Simulation summary

[ωB97X-D3(BJ)] gaseous MoF5(NHMe)⁻, doublet, anion of: pentafluoro(methylamido)molybdenum: maximum bond angle θ(F-Mo-N) = 178 degrees